First-principles data

| Formula | Space group | System | Functional | Result |
|---|---|---|---|---|
| CSi3 | P3m1 | +5.4% shear strain between [0001] and [1-100] | PET-OMAD-S (machine-learned potential) | strain energy 9.074 meV/atom; tangential stress 3.552 GPa |
| In5P4Sb | I-4m2 | -1% uniaxial strain along [100] | GFN1-xTB (tight binding) | strain energy 0.527 meV/atom; σ (uniaxial, tension positive) -0.593 GPa |
| MgZn4O5 | Cm | -0.5% biaxial strain in the (100) plane | r²SCAN | strain energy 0.378 meV/atom; half-trace of the in-plane stress tensor (compression negative) -0.969 GPa |
| BaSrZr2O6 | P4/mmm | +1.6% uniaxial strain along [100], other dimensions held | PBEsol | strain energy 3.488 meV/atom; σ (uniaxial, tension positive) 4.863 GPa |